First-principles data

formula; space group; system; method; remark; maximum long-time d-shell magnetic moment in the paramagnetic phase [μ_B]; highest instantaneous on-site magnetic moment of the d electrons [μ_B]
YMnC2 (11-20) surface; P63/mmc; 5.0 Å film; PBEsol+DMFT; doubtful: the cells may differ in a second way, such as a distortion that only some of them made, so their differences needn't come from the stated change; 1.767; 2.526
Fe2Ga2S5; P-3m1; 2D slab, 2 layers; PBEsol+DMFT; not the ground state; 3.767; 3.804